DFT results

compound & symmetry & case & functional & remark & result \\
\hline
monoclinic K4Fe2O5(100) surface & P21/c & outermost layer K, subsurface O, from the bulk band edges & hybrid DFT (HSE06) & - & CBM depth below vacuum -0.07 eV \\
monoclinic zirconium oxide & - & pair made of Ge incorporated on the Zr sublattice and C incorporated on the O sublattice (GeZr–CO) & hybrid DFT (HSE06) & some electrons of C_O–Ge_Zr(-4) may be the host's own; shallow levels aren't counted & lowest stable charge state -4 e \\